Formula, Symmetry, Case, Method, Remark, Result
γ-lithium phosphate, -, +2% biaxial strain in the (010) plane, r2SCAN+D3(BJ)-ATM, -, strain energy Es 2.893 meV per atom; direction-averaged in-plane stress σip (positive for tension) 2.409 GPa
HfCr2TiN2, Pm, +1.5% shear strain between [100] and [010], MACE-MPA-0 (machine-learned potential), -, strain energy Es 0.841 meV per atom; shear stress σs 1.519 GPa
In6AlP5Sb2, R3m, -2.4% biaxial strain in the (0001) plane, r²SCAN, -, strain energy Es 13.15 meV per atom; direction-averaged in-plane stress σip (positive for tension) -3.269 GPa
TaNb2Co8Al, R3m, "+1% uniaxial strain along [0001], other dimensions held", MACE-MPA-0 (machine-learned potential), -, strain energy Es 1.189 meV per atom; stress along the uniaxial loading direction (positive for tension) 3.000 GPa
ZrTe5, Cmcm, +1.5% uniaxial strain along [001], SCAN+rVV10, -, strain energy Es 1.556 meV per atom; stress along the uniaxial loading direction (positive for tension) 0.915 GPa
AlB2-type yttrium disilicide, -, +3.38% shear strain between [1-100] and [11-20], PBEsol, "doubtful: the k-mesh, or the interpolation on it, may be too coarse", strain energy Es -1.608 meV per atom; shear stress σs -0.339 GPa
BaCr2O5, Pmmn, +3% uniaxial strain along [001], MACE-MPA-0 (machine-learned potential), doubtful: this method may have relaxed the cell to another structure than the given one, strain energy Es 0.528 meV per atom; stress along the uniaxial loading direction (positive for tension) 0.276 GPa
Ti2TaNbCo12, P4/mmm, -0.8% uniaxial strain along [100], SevenNet-0 (machine-learned potential), -, strain energy Es 0.195 meV per atom; stress along the uniaxial loading direction (positive for tension) -0.641 GPa
CsRbLi2Br4, Imm2, +2.4% shear strain between [100] and [010], PBEsol, -, strain energy Es 0.296 meV per atom; shear stress σs 0.124 GPa
SnZrO3, P4mm, +0.5% uniaxial strain along [110], MACE-MPA-0+D3(BJ) (machine-learned potential), -, strain energy Es 0.143 meV per atom; stress along the uniaxial loading direction (positive for tension) 0.621 GPa
B8P6SbAs, Amm2, -2.4% uniaxial strain along [001], PET-OMAD-S (machine-learned potential), -, strain energy Es 5.091 meV per atom; stress along the uniaxial loading direction (positive for tension) -5.343 GPa
Sb2AsTe, C2/m, +3% shear strain between [010] and [100], CHGNet 0.3.0 (machine-learned potential), doubtful, strain energy Es -15.82 meV per atom; shear stress σs -0.120 GPa
wurtzite-derived Mg2PN3, -, +2.4% biaxial strain in the (100) plane, MACE-MPA-0 (machine-learned potential), -, strain energy Es 10.90 meV per atom; direction-averaged in-plane stress σip (positive for tension) 6.484 GPa
ScHfTaO6, P-31c, -1.5% biaxial strain in the (0001) plane, PBEsol, -, strain energy Es 6.871 meV per atom; direction-averaged in-plane stress σip (positive for tension) -6.029 GPa
Nb4Ir4Ga2BiSb, I-4, +6.75% shear strain between [110] and [001], CHGNet 0.3.0 (machine-learned potential), -, strain energy Es 4.395 meV per atom; shear stress σs 1.039 GPa
MnCo2InN, P4/mmm, -0.8% uniaxial strain along [001], r²SCAN, doubtful, strain energy Es 0.811 meV per atom; stress along the uniaxial loading direction (positive for tension) -2.716 GPa
RbBrCl2, R-3m, +1% biaxial strain in the (0001) plane, r²SCAN, -, strain energy Es 0.343 meV per atom; direction-averaged in-plane stress σip (positive for tension) 0.306 GPa
barium hexafluorostannate, Fm-3m, -0.8% biaxial strain in the (111) plane, PBEsol, -, strain energy Es 0.292 meV per atom; direction-averaged in-plane stress σip (positive for tension) -0.176 GPa
V2CoNiSi2, P-4m2, +0.5% biaxial strain in the (001) plane, MACE-MPA-0 (machine-learned potential), -, strain energy Es 0.526 meV per atom; direction-averaged in-plane stress σip (positive for tension) 1.242 GPa
CsLaSn2O6, P4/mmm, -1.5% uniaxial strain along [001], r²SCAN, -, strain energy Es 2.971 meV per atom; stress along the uniaxial loading direction (positive for tension) -4.298 GPa
Mo2Co3Si4, Imm2, +2.4% biaxial strain in the (001) plane, MACE-MPA-0 (machine-learned potential), -, strain energy Es 13.17 meV per atom; direction-averaged in-plane stress σip (positive for tension) 6.232 GPa
UCu2Si2, P4/nmm, "+3% biaxial strain in the (100) plane, other dimensions held", SevenNet-l3i5 (machine-learned potential), -, strain energy Es 24.09 meV per atom; direction-averaged in-plane stress σip (positive for tension) 7.604 GPa
ZrSe3, P21/m, +1.5% shear strain between [010] and [100], r2SCAN+D3(BJ), -, strain energy Es 0.447 meV per atom; shear stress σs 0.400 GPa
Pd2Pb, P63/mmc, +1% biaxial strain in the (0001) plane, SevenNet-l3i5 (machine-learned potential), -, strain energy Es 2.186 meV per atom; direction-averaged in-plane stress σip (positive for tension) 1.847 GPa
Sc2Cr2CSi2, C2/m, "+3% uniaxial strain along [001], other dimensions held", SevenNet-l3i5 (machine-learned potential), doubtful: it relaxed to a cell whose proportions differ from the given one's by over 8%, strain energy Es 8.483 meV per atom; stress along the uniaxial loading direction (positive for tension) 6.155 GPa
niobium arsenide, I4_1md, +1.12% shear strain between [001] and [110], PET-OMat-S+D3(BJ) (machine-learned potential), -, strain energy Es 0.749 meV per atom; shear stress σs 1.175 GPa
Al5BNP3As2, Pm, -1% biaxial strain in the (100) plane, PBEsol, -, strain energy Es 2.085 meV per atom; direction-averaged in-plane stress σip (positive for tension) -1.874 GPa
L21 TiCo2Sn, -, -1.5% biaxial strain in the (110) plane, LDA, doubtful, strain energy Es 6.814 meV per atom; direction-averaged in-plane stress σip (positive for tension) -4.867 GPa
TiVN2, C2/m, -0.75% uniaxial strain along [001], GFN1-xTB (tight binding), -, strain energy Es 0.111 meV per atom; stress along the uniaxial loading direction (positive for tension) -1.180 GPa
CdZnO2, P3m1, +0.5% uniaxial strain along [1-100], PBEsol+D3, -, strain energy Es 0.073 meV per atom; stress along the uniaxial loading direction (positive for tension) 0.368 GPa
W2Ru3Ni, Cm, +1.2% biaxial strain in the (100) plane, PET-MAD-S 1.6 (machine-learned potential), -, strain energy Es 4.501 meV per atom; direction-averaged in-plane stress σip (positive for tension) 4.478 GPa
Sc3HfCo4, Pmmm, -0.75% biaxial strain in the (001) plane, MACE-MPA-0 (machine-learned potential), -, strain energy Es 1.204 meV per atom; direction-averaged in-plane stress σip (positive for tension) -1.697 GPa